First-principles data

compound & case & functional & remark & q(E$_{F}$ = E$_{VBM}$), a-In$_{3}$GaZn$_{2}$O$_{8}$ [e] & q(E$_{F}$ = E$_{CBM}$), a-In$_{3}$GaZn$_{2}$O$_{8}$ [e] \\
\hline
C on O's site with added H near the interface of amorphous HfO2 on amorphous In3GaZn2O8 & 6.4 Å into the amorphous In3GaZn2O8 from interface 2 & TASK & one site in one model; shallow levels aren't counted; the passivant doesn't stay bonded at the defect; includes a wider rearrangement of the stack & 7 & 5 \\